rhombohedral Li6Mn9Rh7O32 [R-3m, #166] / r2SCAN+U (remark: the magnetic order is undecided) / max. atomic moment 2.74 μ_B / magnetic polarization J 0.53 T / modulus of the electron spin polarization P(E_F) 100 % / energy of the lowest non-ferromagnetic order relative to the ferromagnetic state 3 meV per magnetic atom
triclinic BaNiInO4 [P-1, #2] / r2SCAN+U (remark: the magnetic order is undecided) / max. atomic moment 1.68 μ_B / magnetic polarization J 0.12 T / energy of the lowest non-ferromagnetic order relative to the ferromagnetic state 0.0 meV per magnetic atom
VCoB [Pnma] / r²SCAN (remark: the magnetic order is undecided) / max. atomic moment 0.30 μ_B / magnetic polarization J 0.19 T / modulus of the electron spin polarization P(E_F) 1 % / energy of the lowest non-ferromagnetic order relative to the ferromagnetic state 2 meV per magnetic atom
Mn2Sc2Se5 [P2/c] / r2SCAN+rVV10 / max. atomic moment 4.35 μ_B / magnetic polarization J 0.00 T / energy of the lowest non-ferromagnetic order relative to the ferromagnetic state -81 meV per magnetic atom
orthorhombic Mn2Pd [Pnma, #62] / r²SCAN / max. atomic moment 4.00 μ_B / magnetic polarization J 0.05 T / modulus of the electron spin polarization P(E_F) 13 % / energy of the lowest non-ferromagnetic order relative to the ferromagnetic state -158 meV per magnetic atom
orthorhombic Ti3CrCo4Si4 [Pmc21, #26] / r²SCAN / max. atomic moment 2.72 μ_B / magnetic polarization J 0.00 T / modulus of the electron spin polarization P(E_F) 0.00 % / energy of the lowest non-ferromagnetic order relative to the ferromagnetic state -79 meV per magnetic atom
rhombohedral NdHfAl2 [R-3m, #166] / r²SCAN (remark: 4f moments left out) / max. atomic moment 0.29 μ_B / magnetic polarization J 0.01 T / modulus of the electron spin polarization P(E_F) 3 % / energy of the lowest non-ferromagnetic order relative to the ferromagnetic state 17 meV per magnetic atom
tetragonal Co2PdZn2 [P4/nmm, #129] / r²SCAN (remark: the magnetic order is undecided) / max. atomic moment 2.10 μ_B / magnetic polarization J 0.67 T / modulus of the electron spin polarization P(E_F) 47 % / energy of the lowest non-ferromagnetic order relative to the ferromagnetic state 2 meV per magnetic atom
PdRuMoO6 [P1] / r²SCAN (remark: the magnetic order is undecided) / max. atomic moment 0.91 μ_B / modulus of the electron spin polarization P(E_F) 8 %
orthorhombic Fe3(PO4)(OH)6·3H2O [Cmc21, #36] / r2SCAN+U+rVV10 / max. atomic moment 4.04 μ_B / magnetic polarization J 0.23 T / energy of the lowest non-ferromagnetic order relative to the ferromagnetic state -89 meV per magnetic atom
cubic Ti3MnO [Pm-3m, #221] / r²SCAN / max. atomic moment 3.67 μ_B / magnetic polarization J 0.31 T / modulus of the electron spin polarization P(E_F) 61 % / energy of the lowest non-ferromagnetic order relative to the ferromagnetic state 86 meV per magnetic atom
hexagonal Co3RhSi2 [P-62m, #189] / r²SCAN / max. atomic moment 1.34 μ_B / magnetic polarization J 0.52 T / modulus of the electron spin polarization P(E_F) 36 % / energy of the lowest non-ferromagnetic order relative to the ferromagnetic state 23 meV per magnetic atom
BaNiO2 [P4/nmm] / r2SCAN+U / max. atomic moment 1.62 μ_B / magnetic polarization J 0.00 T / energy of the lowest non-ferromagnetic order relative to the ferromagnetic state -16.2 meV per magnetic atom
tetragonal MgTi4Fe2 [I4/mmm, #139] / r²SCAN / max. atomic moment 2.40 μ_B / magnetic polarization J 0.00 T / modulus of the electron spin polarization P(E_F) 0.00 % / energy of the lowest non-ferromagnetic order relative to the ferromagnetic state -41 meV per magnetic atom
MnNiAl [Imma] / r²SCAN / max. atomic moment 3.87 μ_B / magnetic polarization J 0.00 T / modulus of the electron spin polarization P(E_F) 0.00 % / energy of the lowest non-ferromagnetic order relative to the ferromagnetic state -96.9 meV per magnetic atom
monoclinic NiCo3F12 [C2/c, #15] / r2SCAN+U / max. atomic moment 3.11 μ_B / magnetic polarization J 0.00 T / energy of the lowest non-ferromagnetic order relative to the ferromagnetic state -63 meV per magnetic atom
2H-NbSe2 / r2SCAN+rVV10 (remark: the magnetic order is undecided) / max. atomic moment 0.54 μ_B / magnetic polarization J 0.15 T / modulus of the electron spin polarization P(E_F) 55 % / energy of the lowest non-ferromagnetic order relative to the ferromagnetic state 2 meV per magnetic atom
SrSc2O2 [Pmmn] / r²SCAN / max. atomic moment 0.08 μ_B / magnetic polarization J 0.00 T / modulus of the electron spin polarization P(E_F) 0.00 %
monoclinic LaCr3Sn [P21/m, #11] / r²SCAN / max. atomic moment 2.97 μ_B / magnetic polarization J 0.02 T / modulus of the electron spin polarization P(E_F) 2 %
monoclinic CuMg4V2O10 [C2, #5] / HSE06 / max. atomic moment 0.68 μ_B / magnetic polarization J 0.00 T / energy of the lowest non-ferromagnetic order relative to the ferromagnetic state -71 meV per magnetic atom
orthorhombic MnAlSi2 [Cmmm, #65] / r²SCAN / max. atomic moment 1.57 μ_B / magnetic polarization J 0.27 T / modulus of the electron spin polarization P(E_F) 30 % / energy of the lowest non-ferromagnetic order relative to the ferromagnetic state 4 meV per magnetic atom
rhombohedral Li2MoTcO6 [R3, #146] / r2SCAN+U / max. atomic moment 1.44 μ_B / magnetic polarization J 0.00 T / energy of the lowest non-ferromagnetic order relative to the ferromagnetic state -75 meV per magnetic atom
rhombohedral NiCr3O6 [R-3, #148] / r2SCAN+U / max. atomic moment 2.38 μ_B / magnetic polarization J 1.21 T / modulus of the electron spin polarization P(E_F) 100 % / energy of the lowest non-ferromagnetic order relative to the ferromagnetic state 8 meV per magnetic atom
Fe2Co13 [P-1] / r²SCAN / max. atomic moment 2.91 μ_B / magnetic polarization J 2.08 T / modulus of the electron spin polarization P(E_F) 61 % / energy of the lowest non-ferromagnetic order relative to the ferromagnetic state 81 meV per magnetic atom
trigonal Y2PtGeRu2O12 [P312, #149] / r2SCAN+rVV10 / max. atomic moment 1.55 μ_B / magnetic polarization J 0.00 T / energy of the lowest non-ferromagnetic order relative to the ferromagnetic state -21 meV per magnetic atom
tetragonal Ni11Ir [P4/nmm, #129] / r²SCAN (remark: the magnetic order is undecided) / max. atomic moment 0.84 μ_B / magnetic polarization J 0.74 T / modulus of the electron spin polarization P(E_F) 70 % / energy of the lowest non-ferromagnetic order relative to the ferromagnetic state 0.0 meV per magnetic atom
orthorhombic LiMnNi4Ga2 [Pmmm, #47] / r²SCAN / max. atomic moment 3.71 μ_B / magnetic polarization J 0.59 T / modulus of the electron spin polarization P(E_F) 13 % / energy of the lowest non-ferromagnetic order relative to the ferromagnetic state 10 meV per magnetic atom
monoclinic NiCo3S4 [Cm, #8] / r2SCAN+rVV10 / max. atomic moment 0.53 μ_B / magnetic polarization J 0.00 T / modulus of the electron spin polarization P(E_F) 13 %
hexagonal Ni2VSb [P63/mmc, #194] / r²SCAN / max. atomic moment 1.87 μ_B / magnetic polarization J 0.00 T / modulus of the electron spin polarization P(E_F) 0.00 % / energy of the lowest non-ferromagnetic order relative to the ferromagnetic state -132 meV per magnetic atom
Mn2GeSe5 [P-1] / HSE06+D3 (remark: the magnetic order is undecided) / max. atomic moment 4.02 μ_B / magnetic polarization J 0.00 T
monoclinic BaCoInO4 [P21/m, #11] / r2SCAN+U / max. atomic moment 1.73 μ_B / magnetic polarization J 0.00 T / energy of the lowest non-ferromagnetic order relative to the ferromagnetic state -48 meV per magnetic atom
La2Mn4GeSiC2 [Amm2] / r²SCAN / max. atomic moment 2.84 μ_B / magnetic polarization J 0.01 T / modulus of the electron spin polarization P(E_F) 4 % / energy of the lowest non-ferromagnetic order relative to the ferromagnetic state -131 meV per magnetic atom